| compound | system | functional | remark | result |
|---|---|---|---|---|
| a-InGaO (In:Ga = 3:1) | O atom (bonded to 2 In and 1 Ga; 3.47 Å from the defect) at interstitial H (charge -1; as H on metal; nearest metals In at 1.8 Å, In at 2.0 Å, Ga at 2.8 Å, In at 3.0 Å and Ga at 3.7 Å) | r2SCAN | not checked against measurements; a learned potential made the glass; usually not the lowest form at this charge; without the cell's charged background, about 0.2 eV higher per unit of positive charge; with the core hole its sign may differ | initial-state O 1s binding-energy shift (relative to its element's mean in the defect-free film) -0.18 eV; initial-state O 1s binding-energy shift (relative to the same atom without the defect) -0.11 eV |
| amorphous InGaZnO_x (In/Ga/Zn molar ratio 2/1/1) | O atom (bonded to 2 In, 1 Ga and 1 Zn; to 2 In and 1 Ga without the defect; 3.25 Å from the defect) at interstitial H (charge -1; as a hydroxyl; nearest metals In at 2.5 Å, Zn at 2.6 Å, Ga at 2.6 Å, In at 2.6 Å and In at 3.0 Å) | r2SCAN | not checked against measurements; a learned potential made the glass; it may ionize in a larger cell; metals trap two of the electrons, and in HSE06 such forms are almost never as stable as charge +1; includes a lasting rearrangement of the glass; without the cell's charged background, about 0.2 eV higher per unit of positive charge; with the core hole its sign may differ | initial-state O 1s binding-energy shift (relative to its element's mean in the defect-free film) -0.06 eV; initial-state O 1s binding-energy shift (relative to the same atom without the defect) -0.21 eV |
| non-crystalline InGaZnO4 | O atom (bonded to 2 In and 1 Ga; 2.95 Å from the defect) at an O vacancy (charge 0; the missing O was bonded to 1 In and 3 Zn; nearest metals In at 1.6 Å, Zn at 1.8 Å, Zn at 2.2 Å, Zn at 2.6 Å and In at 3.2 Å) | r2SCAN | not checked against measurements; a learned potential made the glass; with the core hole its sign may differ | initial-state O 1s binding-energy shift (relative to its element's mean in the defect-free film) 0.15 eV; initial-state O 1s binding-energy shift (relative to the same atom without the defect) 0.00 eV |
| amorphous InGaZnO_x (In/Ga/Zn molar ratio 1/1/4) | O atom (bonded to 1 Ga and 2 Zn; to 1 In, 1 Ga and 2 Zn without the defect; 3.85 Å from the defect) at an O vacancy holding two H (charge +2; as one H on metal and a hydroxyl; the missing O was bonded to 4 Zn; nearest metals Zn at 2.0 Å, Zn at 2.3 Å, Zn at 2.3 Å, Zn at 2.3 Å and Zn at 3.5 Å) | r2SCAN | not checked against measurements; a learned potential made the glass; without the cell's charged background, about 0.2 eV higher per unit of positive charge; with the core hole its sign may differ | initial-state O 1s binding-energy shift (relative to its element's mean in the defect-free film) -0.42 eV; initial-state O 1s binding-energy shift (relative to the same atom without the defect) -0.17 eV |
| a-GaZnO (Ga:Zn = 1:2) | O atom (bonded to 3 Zn; 2.55 Å from the defect) at an O vacancy (charge 0; the missing O was bonded to 1 Ga and 3 Zn; nearest metals Zn at 1.5 Å, Ga at 1.7 Å, Zn at 2.0 Å, Zn at 3.1 Å and Zn at 3.2 Å) | r2SCAN | not checked against measurements; a learned potential made the glass; with the core hole its sign may differ | initial-state O 1s binding-energy shift (relative to its element's mean in the defect-free film) -0.56 eV; initial-state O 1s binding-energy shift (relative to the same atom without the defect) -0.03 eV |
| a-InZnO (In:Zn = 1:1) | O atom (of a hydroxyl; neighbours In at 2.27 Å (which has 6 O), In at 2.31 Å (5 O), In at 2.41 Å (5 O); H at 0.979 Å; 0.98 Å from the defect) at interstitial H (charge -1; as a hydroxyl; nearest metals In at 2.6 Å, In at 2.7 Å, In at 2.7 Å, Zn at 2.9 Å and Zn at 3.1 Å) | r2SCAN | not checked against measurements; a learned potential made the glass; metals trap two of the electrons, and in HSE06 such forms are almost never as stable as charge +1; includes a lasting rearrangement of the glass; without the cell's charged background, about 0.2 eV higher per unit of positive charge; with the core hole its sign may differ | initial-state O 1s binding-energy shift (relative to its element's mean in the defect-free film) 0.97 eV; initial-state O 1s binding-energy shift (relative to the same atom without the defect) 1.32 eV |
| amorphous InGaZnO_x (In/Ga/Zn molar ratio 4/2/3) | O atom (bonded to 3 In and 1 Ga; 2.38 Å from the defect) at interstitial H (charge -1; as H on metal; nearest metals In at 1.7 Å, In at 2.4 Å, In at 3.1 Å, Zn at 3.3 Å and Zn at 3.6 Å) | r2SCAN | not checked against measurements; a learned potential made the glass; usually not the lowest form at this charge; without the cell's charged background, about 0.2 eV higher per unit of positive charge; with the core hole its sign may differ | initial-state O 1s binding-energy shift (relative to its element's mean in the defect-free film) -0.50 eV; initial-state O 1s binding-energy shift (relative to the same atom without the defect) 0.01 eV |
| amorphous InGaZnO_x (In/Ga/Zn molar ratio 2/1/3) | O atom (bonded to 2 In and 1 Ga; 2.95 Å from the defect) at an O vacancy holding one H (charge +1; as H on metal; the missing O was bonded to 1 In, 1 Ga and 2 Zn; nearest metals Ga at 1.8 Å, Zn at 2.0 Å, Zn at 2.4 Å, In at 2.6 Å and Zn at 3.5 Å) | r2SCAN | not checked against measurements; a learned potential made the glass; without the cell's charged background, about 0.2 eV higher per unit of positive charge; with the core hole its sign may differ | initial-state O 1s binding-energy shift (relative to its element's mean in the defect-free film) -0.25 eV; initial-state O 1s binding-energy shift (relative to the same atom without the defect) 0.21 eV |
| amorphous InGaZnO_x (In/Ga/Zn molar ratio 3/1/2) | O atom (neighbours Zn at 1.97 Å (which has 4 O), In at 2.10 Å (6 O), In at 2.16 Å (5 O), In at 2.31 Å (5 O)), pristine, quenched model 1 | r2SCAN | not checked against measurements; a learned potential made the glass | initial-state O 1s binding-energy shift (relative to its element's mean in the defect-free film) -0.19 eV |
| amorphous InGaZnO_x (In/Ga/Zn molar ratio 1/3/2) | O atom (bonded to 3 Ga; 3.60 Å from the defect) at interstitial H (charge +1; as a hydroxyl; nearest metals Zn at 2.4 Å, In at 2.5 Å, In at 2.8 Å, Ga at 2.9 Å and Zn at 2.9 Å) | r2SCAN | not checked against measurements; a learned potential made the glass; without the cell's charged background, about 0.2 eV higher per unit of positive charge; with the core hole its sign may differ | initial-state O 1s binding-energy shift (relative to its element's mean in the defect-free film) 0.03 eV; initial-state O 1s binding-energy shift (relative to the same atom without the defect) 0.10 eV |
| non-crystalline Ga2O3 | O atom (bonded to 3 Ga; 3.68 Å from the defect) at interstitial H (charge -1; as a hydroxyl; nearest metals Ga at 2.4 Å, Ga at 2.5 Å, Ga at 2.5 Å, Ga at 2.6 Å and Ga at 2.7 Å) | r2SCAN | not checked against measurements; a learned potential made the glass; metals trap two of the electrons, and in HSE06 such forms are almost never as stable as charge +1; includes a lasting rearrangement of the glass; without the cell's charged background, about 0.2 eV higher per unit of positive charge; with the core hole its sign may differ | initial-state O 1s binding-energy shift (relative to its element's mean in the defect-free film) -0.56 eV; initial-state O 1s binding-energy shift (relative to the same atom without the defect) -0.20 eV |
| amorphous InGaZnO_x (In/Ga/Zn molar ratio 3/2/1) | O atom (bonded to 4 In; 2.90 Å from the defect) at an O vacancy holding two H (charge +2; as one H on metal and a hydroxyl; the missing O was bonded to 2 In, 1 Ga and 1 Zn; nearest metals Ga at 1.9 Å, Zn at 2.4 Å, In at 2.7 Å, In at 3.0 Å and In at 3.7 Å) | r2SCAN | not checked against measurements; a learned potential made the glass; without the cell's charged background, about 0.2 eV higher per unit of positive charge; with the core hole its sign may differ | initial-state O 1s binding-energy shift (relative to its element's mean in the defect-free film) -0.30 eV; initial-state O 1s binding-energy shift (relative to the same atom without the defect) 0.16 eV |
| amorphous InGaZnO_x (In/Ga/Zn molar ratio 1/4/1) | O atom (bonded to 1 In, 2 Ga and 1 Zn; 2.81 Å from the defect) at interstitial H (charge -1; as a hydroxyl; nearest metals Ga at 2.4 Å, Ga at 2.5 Å, In at 2.6 Å, Ga at 2.7 Å and In at 2.9 Å) | r2SCAN | not checked against measurements; a learned potential made the glass; metals trap two of the electrons, and in HSE06 such forms are almost never as stable as charge +1; includes a lasting rearrangement of the glass; without the cell's charged background, about 0.2 eV higher per unit of positive charge; with the core hole its sign may differ | initial-state O 1s binding-energy shift (relative to its element's mean in the defect-free film) 0.74 eV; initial-state O 1s binding-energy shift (relative to the same atom without the defect) 0.21 eV |
| amorphous In-Ga-Zn oxide (In:Ga:Zn = 5:1:6) | O atom (bonded to 4 In; 3.16 Å from the defect) at an O vacancy holding one H (charge +1; as H on metal; the missing O was bonded to 2 In and 2 Zn; nearest metals Zn at 2.2 Å, In at 2.2 Å, Zn at 2.6 Å, Zn at 2.6 Å and In at 2.7 Å) | r2SCAN | not checked against measurements; a learned potential made the glass; without the cell's charged background, about 0.2 eV higher per unit of positive charge; with the core hole its sign may differ | initial-state O 1s binding-energy shift (relative to its element's mean in the defect-free film) 0.01 eV; initial-state O 1s binding-energy shift (relative to the same atom without the defect) 0.04 eV |
| amorphous In-Ga-Zn oxide (In:Ga:Zn = 1:3:6) | O atom (bonded to 1 In, 1 Ga and 2 Zn; 2.84 Å from the defect) at an O vacancy holding one H (charge -1; as H on metal; the missing O was bonded to 1 In, 1 Ga and 2 Zn; nearest metals Ga at 1.9 Å, Zn at 2.0 Å, Zn at 2.3 Å, In at 2.9 Å and Zn at 3.5 Å) | r2SCAN | not checked against measurements; a learned potential made the glass; it may ionize in a larger cell; metals trap two of the electrons, and in HSE06 such forms are almost never as stable as charge +1; without the cell's charged background, about 0.2 eV higher per unit of positive charge; with the core hole its sign may differ | initial-state O 1s binding-energy shift (relative to its element's mean in the defect-free film) -0.07 eV; initial-state O 1s binding-energy shift (relative to the same atom without the defect) -0.07 eV |
| amorphous In-Ga-Zn oxide (In:Ga:Zn = 2:3:1) | O atom (bonded to 2 In and 2 Ga; 3.30 Å from the defect) at an O vacancy (charge 0; the missing O was bonded to 1 In, 1 Ga and 1 Zn; nearest metals Ga at 1.4 Å, Zn at 2.0 Å, In at 2.0 Å, In at 3.3 Å and Zn at 3.4 Å) | r2SCAN | not checked against measurements; a learned potential made the glass; with the core hole its sign may differ | initial-state O 1s binding-energy shift (relative to its element's mean in the defect-free film) 0.09 eV; initial-state O 1s binding-energy shift (relative to the same atom without the defect) -0.12 eV |
| amorphous Ga-Zn oxide (Ga:Zn = 5:1) | O atom (bonded to 1 Ga and 2 Zn; 2.68 Å from the defect) at an O vacancy holding one H (charge -1; as H on metal; the missing O was bonded to 2 Ga and 1 Zn; nearest metals Ga at 1.2 Å, Ga at 1.8 Å, Zn at 2.5 Å, Ga at 3.3 Å and Ga at 3.3 Å) | r2SCAN | not checked against measurements; a learned potential made the glass; metals trap two of the electrons, and in HSE06 such forms are almost never as stable as charge +1; without the cell's charged background, about 0.2 eV higher per unit of positive charge; with the core hole its sign may differ | initial-state O 1s binding-energy shift (relative to its element's mean in the defect-free film) -0.59 eV; initial-state O 1s binding-energy shift (relative to the same atom without the defect) -0.08 eV |
| amorphous InGaZnO_x (In/Ga/Zn molar ratio 2/2/1) | O atom (bonded to 3 In; to 3 In and 1 Zn without the defect; 3.98 Å from the defect) at interstitial H (charge -1; as a hydroxyl; nearest metals Zn at 2.5 Å, In at 2.7 Å, Zn at 2.7 Å, In at 3.0 Å and Ga at 3.1 Å) | r2SCAN | not checked against measurements; a learned potential made the glass; metals trap two of the electrons, and in HSE06 such forms are almost never as stable as charge +1; without the cell's charged background, about 0.2 eV higher per unit of positive charge; with the core hole its sign may differ | initial-state O 1s binding-energy shift (relative to its element's mean in the defect-free film) 0.06 eV; initial-state O 1s binding-energy shift (relative to the same atom without the defect) 0.12 eV |
| amorphous InGaZnO_x (In/Ga/Zn molar ratio 5/1/3) | O atom (bonded to 2 In and 2 Zn; 3.36 Å from the defect) at an O vacancy (charge +2; the missing O was bonded to 2 In and 2 Zn; nearest metals Zn at 2.3 Å, In at 2.6 Å, Zn at 2.8 Å, In at 2.8 Å and Ga at 3.1 Å) | r2SCAN | not checked against measurements; a learned potential made the glass; includes a lasting rearrangement of the glass; without the cell's charged background, about 0.2 eV higher per unit of positive charge; with the core hole its sign may differ | initial-state O 1s binding-energy shift (relative to its element's mean in the defect-free film) 0.53 eV; initial-state O 1s binding-energy shift (relative to the same atom without the defect) 0.20 eV |
| amorphous InGaZnO_x (In/Ga/Zn molar ratio 1/2/1) | O atom (bonded to 1 In and 2 Ga; 3.37 Å from the defect) at interstitial H (charge -1; as a hydroxyl; nearest metals In at 2.5 Å, In at 2.6 Å, In at 2.6 Å, Ga at 2.9 Å and In at 3.0 Å) | r2SCAN | not checked against measurements; a learned potential made the glass; it may ionize in a larger cell; metals trap two of the electrons, and in HSE06 such forms are almost never as stable as charge +1; includes a lasting rearrangement of the glass; without the cell's charged background, about 0.2 eV higher per unit of positive charge; with the core hole its sign may differ | initial-state O 1s binding-energy shift (relative to its element's mean in the defect-free film) -0.20 eV; initial-state O 1s binding-energy shift (relative to the same atom without the defect) -0.10 eV |
| a-InZnO (In:Zn = 2:1) | O atom (bonded to 3 In; to 4 In without the defect; 1.77 Å from the defect) at interstitial H (charge +1; as a hydroxyl; nearest metals In at 2.4 Å, In at 2.7 Å, In at 2.8 Å, In at 2.9 Å and In at 3.3 Å) | r2SCAN | not checked against measurements; a learned potential made the glass; without the cell's charged background, about 0.2 eV higher per unit of positive charge; with the core hole its sign may differ | initial-state O 1s binding-energy shift (relative to its element's mean in the defect-free film) -0.44 eV; initial-state O 1s binding-energy shift (relative to the same atom without the defect) -0.34 eV |
| amorphous InGaZnO_x (In/Ga/Zn molar ratio 1/1/2) | O atom (bonded to 2 In and 1 Ga; 2.74 Å from the defect) at interstitial H (charge -1; as a hydroxyl; nearest metals Zn at 2.6 Å, Zn at 2.6 Å, Ga at 2.6 Å, Ga at 2.6 Å and In at 2.9 Å) | r2SCAN | not checked against measurements; a learned potential made the glass; metals trap two of the electrons, and in HSE06 such forms are almost never as stable as charge +1; includes a lasting rearrangement of the glass; without the cell's charged background, about 0.2 eV higher per unit of positive charge; with the core hole its sign may differ | initial-state O 1s binding-energy shift (relative to its element's mean in the defect-free film) -0.18 eV; initial-state O 1s binding-energy shift (relative to the same atom without the defect) -0.28 eV |
| a-InGaO (In:Ga = 1:1) | O atom (bonded to 1 In and 2 Ga; to 2 In and 2 Ga without the defect; 3.35 Å from the defect) at an O vacancy holding two H (charge +2; as one H on metal and a hydroxyl; the missing O was bonded to 2 In and 1 Ga; nearest metals Ga at 1.9 Å, In at 2.3 Å, In at 2.3 Å, Ga at 3.6 Å and In at 3.7 Å) | r2SCAN | not checked against measurements; a learned potential made the glass; without the cell's charged background, about 0.2 eV higher per unit of positive charge; with the core hole its sign may differ | initial-state O 1s binding-energy shift (relative to its element's mean in the defect-free film) -0.39 eV; initial-state O 1s binding-energy shift (relative to the same atom without the defect) -0.25 eV |
| non-crystalline In2O3 | O atom (bonded to 3 In; 3.52 Å from the defect) at an O vacancy (charge +2; the missing O was bonded to 3 In; nearest metals In at 2.1 Å, In at 2.1 Å, In at 2.3 Å, In at 3.5 Å and In at 3.6 Å) | r2SCAN | not checked against measurements; a learned potential made the glass; includes a lasting rearrangement of the glass; without the cell's charged background, about 0.2 eV higher per unit of positive charge; with the core hole its sign may differ | initial-state O 1s binding-energy shift (relative to its element's mean in the defect-free film) 0.07 eV; initial-state O 1s binding-energy shift (relative to the same atom without the defect) 0.10 eV |